First-principles data

Formula, Functional, Stretched Pt-C bond length in the TS geometry (bond breaking) [angstrom], "ν_imag of the transition state (magnitude, slab frozen) [1/cm]", "q_ads(TS), net Bader charge [e]", ZPE difference between transition state and initial state [eV]
"detachment of CH2CHCH from surface-bound Pt(CH2CHCH), with both CH2CHCH and Pt staying adsorbed, on Pt(111)", rev-vdW-DF2, 2.54, 129, -0.07, -0.04